At the RPBE ΔSCF on r²SCAN+rVV10 geometries level, a Ti atom (bonded to 4 O) of gaseous tetramethoxotitanium (Ti(OMe)4) (isolated, in vacuum) (remark: its calibration, in a metal, may not carry over; less sure for a transition metal in a compound) shows a Ti 2p3/2 CEBE (vs. vacuum, calibrated to one measured line) of 462.37 eV. At the RPBE level, O interstitial at the (101)[010] symmetric tilt GB in θ-CuAl2 (A = 0.92 nm² per solute) (remark: not checked against measurements; a lower structure of the clean boundary exists) shows a lowest segregation energy relative to an interstitial site in bulk CuAl2 (negative = favored) of -0.51 eV. According to HSE06 on r²SCAN geometries, an O atom (bonded to 1 Ga and 3 Zn; 2.74 Å from the defect) at interstitial H (charge -1; as H on metal; nearest metals Zn at 1.7 Å, In at 1.9 Å, Ga at 3.1 Å, Ga at 3.4 Å and Zn at 3.4 Å) in low-density a-InGaZnO4 (ρ = 5.53 g/cm³) (remark: such values missed their lab check; a learned potential made the glass; usually not the lowest form at this charge) has a nuclear quadrupole coupling constant C_Q of ¹⁷O of -2.38 MHz. At the r²SCAN with HSE06 band edges level, a nickel interstitial defect in anatase TiO2 (remark: a further charge may be stable; a lower state may be missing) shows a most positive stable charge state of 4 e and a lowest thermodynamically stable charge state of 0.00 e. At the HSE06+D3(BJ) level, near-interface V_S, amorphous HfO2 on 1L MoS2 (distance 1.5 Å from interface 2 into the MoS2 monolayer, site bonded to 3 Mo atoms) (remark: one site in one model; shallow levels aren't counted; a broken-symmetry spin state) shows a lowest-energy charge state when the Fermi level lies at the monolayer MoS2 valence-band edge of 1 e and a stable charge state with the Fermi level at the conduction band minimum of monolayer MoS2 of -2 e. According to HSE06, an iron interstitial defect in beta-Si3N4 (net charge: +1, number of unpaired electrons: 3) has an on-site IFC of Fe (softest axis) of 3.7 eV/Å², an on-site force constant of Fe along the intermediate principal axis of 4.6 eV/Å² and an on-site IFC of Fe (stiffest axis) of 4.6 eV/Å². According to rev-vdW-DF2, ZnBr2 (I4_1/acd, #142) (remark: not checked against measurements) has a formation energy per atom (from solid Zn and Br₂ gas) of -1.09 eV/atom. At the RPBE//rev-vdW-DF2 level, the reaction ScCp3* → ScCp2* + (Cp)* on Al/Sc-terminated Al3Sc(111) (remark: no saddle, as the path falls straight to the products) shows a maximum energy along the proposed reaction path, relative to the adsorbed reactant of 0.31 eV and a top of the proposed energy profile, with the gas-phase reactant as the zero of energy of 0.08 eV. According to PBE0-D3(BJ)/SMD//B3LYP-D4, F⁻-induced Sc–O bond scission in the Sc2O3 model cluster Sc(OH)2(H2O)-OSc(OH)2(H2O) in water (3 additional explicit H₂O, etchant at 1 mol L⁻¹, path starting with binding of the new group at the metal center) (remark: this method missed its lab check; includes the metal's uptake of water; the metal may hold too few waters; forms with a further bridge, which can be much lower, were left out) has a Gibbs free energy of association of the separated reactants into the reactant complex at 25 °C of -32.3 kJ mol⁻¹, a ΔG‡(TS1) vs. separated reactants (Sc–F formation, 25 °C) of 1.2 kJ mol⁻¹, a Gibbs free energy of the intermediate (bond intact, new non-water ligand on the metal) relative to the separated reactants at 25 °C of -63.4 kJ mol⁻¹, a Gibbs free energy of TS2 (Sc–O bond cleavage) relative to the separated reactants at 25 °C of -24.3 kJ mol⁻¹ and a Gibbs free energy change from the separated reactants to the product complex at 25 °C of -29.4 kJ mol⁻¹. According to r2SCAN, an O atom (bonded to 1 Ga and 2 Zn; 1.71 Å from the defect) at interstitial H (charge +1; as a hydroxyl; nearest metals Zn at 2.3 Å, Ga at 2.5 Å, Zn at 2.5 Å, In at 2.6 Å and Zn at 2.9 Å) in amorphous multicomponent oxide with In, Ga and Zn cations in a mole ratio of 1:1:4 (remark: such values missed their lab check; a learned potential made the glass; includes a lasting rearrangement of the glass) has a nuclear quadrupole coupling constant C_Q of ¹⁷O of 4.17 MHz and a η (EFG) of 0.79. At the r²SCAN+rVV10 on rev-vdW-DF2 geometries level, an ordered monolayer of the phosphonic acid C18H39O3P (R-PO(OH)2 → RPO3H* + H*, R = octadecyl, H* on a surface anion) on bare monoclinic HfO2(001) (remark: not checked against measurements; a small difference, which magnifies errors; at one density or more, protons moved, so the layer isn't quite the equation's product; at one density or more, includes a rearrangement of the surface) shows a differential reaction energy per molecule from 2.53 to 3.79 molecules/nm² (negative = favorable) of -4.7 eV. According to rev-vdW-DF2 on r²SCAN+rVV10 geometries, one CH4 molecule in SiO2 glass of ordinary density modelled by the bond-switching method (remark: not checked against measurements; the glass is a bond-switching model) has an overall permeation barrier along the optimal minimum-energy path (MEP) through the glass, referenced to the isolated gas species (5-cell median) of 1.44 eV and a median diffusion barrier over 5 cells (highest point on the lowest-barrier path through the glass, relative to the lowest-energy site) of 1.67 eV.